Simulation summary

HSE gives Be substituting for Bi in rhombohedral bismuth selenide (space group R-3m, rhombohedral) a r_min(Be–Se), charge state q = +1 of 2.23 Å, an off-centre displacement of the Be atom at charge +1 of 0.91 Å, a r_min(Be–Se), charge state q = -1 of 2.18 Å and an off-centre displacement of the Be atom at charge -1 of 1.02 Å.